DFT results

compound, space group, system, functional, WF [eV]
Ni2CuSb, Fm-3m, "(110) surface, 8.3 Å film", BLYP, 4.10